First-principles data

| Compound | Case | Theory | Remark | Result |
|---|---|---|---|---|
| substitutional Cl at the O site in a-InGaZnO with In:Ga:Zn = 1:2:1 | site: O, original bonds: O–Ga 1.84 Å, O–Ga 1.87 Å, O–Zn 2.33 Å | DFT (r2SCAN) | a learned potential made the glass; not checked against measurements; one site in one model | transition level (+/−) below E_c -0.98 eV |
| an interstitial O2 molecule in amorphous In-Ga-Zn oxide (In:Ga:Zn = 3:1:1) | at a site beside a void where it rests at charge 0 as a triplet O2 molecule, with O bonded to no metal, and O bonded to no metal | DFT (r2SCAN) | a learned potential made the glass; not checked against measurements, and a related check on crystals missed; one site in one model; includes a lasting rearrangement of the glass | transition level (0/2−) below E_c 0.23 eV; acceptor level (0/−) below E_c 0.28 eV; double acceptor level (−/2−) below E_c 0.18 eV |